Calculated properties

| Compound | System | Theory | Remark | Result |
|---|---|---|---|---|
| Sn substituting for Ru at the Σ3 (111)[1-10] symmetric tilt grain boundary in CsCl-type RuAl | one solute atom per 0.62 nm² | RPBE | not checked against measurements | solute segregation energy to the energetically preferred site from a substitutional site in bulk RuAl (negative if bound) -0.11 eV |
| Mn occupying Ru sites at the coincidence-lattice interface of RuAl(110) against Si-terminated SiC(111) of the 3C polytype | substitutional at the Ru site under greatest compression, 1.64 nm² per solute, 13:20 supercell matching, rotation 16.1°, in-plane strain in SiC of 0.8% and -1.3% | DFT-r2SCAN | not checked against measurements; an idealized interface, with no sites tried inside the SiC | E<sub>seg</sub> relative to a substitutional site in bulk RuAl (negative if bound) 0.22 eV |